With r²SCAN, we obtain for the (10-10) surface of Sc2Cu17 (R-3m) a surface energy of 1.58 J/m2. Calculations on the (001) surface plane of La1 O4 Y1 (P21/m) with r²SCAN yield a surface energy of 0.88 J/m2. With r²SCAN, we obtain for the (211) surface plane of F2 O2 P1 Rb1 (Pnma) a surface energy of 0.17 J/m2. With r²SCAN, we obtain for the (331) surface plane of Heusler MgNi2Sb (NSP calculation) (remark: perhaps lowered by a distortion) a surface energy of 0.87 J/m2. With r²SCAN, we obtain for the (010) surface of CsSmCdTe3 (Cmcm) (remark: may be polar) a surface energy of 0.54 J/m2. Calculations on the (40-1) surface plane of Os1 Ti5 (C2/m) with r²SCAN yield a surface energy of 2.27 J/m2. With r2SCAN+rVV10, we obtain for the (01-15) surface plane of Sn3 Sr1 Te4 (R-3m) a surface energy of 0.37 J/m2. Calculations on the (001) surface plane of O5 Sr1 Ti2 (C2) with r²SCAN yield a surface energy of 0.83 J/m2. With r2SCAN+rVV10, we obtain for the (112) surface of In2GeTe4 (I-4) (remark: may be polar) a surface energy of 0.30 J/m2. Calculations on the (001) surface plane of Cu1 Na3 O2 (Ibam) with r²SCAN yield a surface energy of 0.63 J/m2. With r²SCAN, we obtain for the (110) surface plane of Ag1 Pd1 (Pm-3m) a surface energy of 1.26 J/m2. With r²SCAN, we obtain for the (10-12) surface plane of Fe3 Ge1 Zr2 (P63/mmc) a surface energy of 2.22 J/m2. Calculations on the (201) surface of LiBa3Zr5Ta3O21 (Cmc21) with r²SCAN yield a surface energy of 1.21 J/m2. With r²SCAN, we obtain for the (100) surface plane of Cu1 O2 Rb3 (P21/c) a surface energy of 0.32 J/m2. Calculations on the (210) surface of HfMoSi (Pnma) with r2SCAN+rVV10 yield a surface energy of 2.58 J/m2. Calculations on the (101) surface plane of O2 Sr1 Zn1 (Pnma) with r2SCAN+rVV10 yield a surface energy of 1.11 J/m2. Calculations on the (1-10) surface plane of Br1 F3 Rb1 Sb1 (P-1) with r2SCAN+rVV10 yield a surface energy of 0.23 J/m2. With r²SCAN, we obtain for the (11-20) surface of YCo3Ni2 (P6/mmm) a surface energy of 2.01 J/m2. With r2SCAN+rVV10, we obtain for the (150) surface plane of B1 Nb1 Ta1 (Cmcm) a surface energy of 3.28 J/m2. With r2SCAN+rVV10, we obtain for the (101) surface of MgHgCd2Te4 (I-42m) a surface energy of 0.48 J/m2. Calculations on the (0001) surface plane of Ca3 O4 Zn1 (R-3c) with r²SCAN yield a surface energy of 0.67 J/m2. Calculations on the (211) surface plane of In2 Ir5 Sn5 (I4mm) with r²SCAN yield a surface energy of 1.21 J/m2. Calculations on the (010) surface of Zr3SnO8 (P2) with r²SCAN yield a surface energy of 1.39 J/m2. With r2SCAN+rVV10, we obtain for the (111) surface of Cs2HgAsBr6 (Fm-3m) a surface energy of 0.10 J/m2.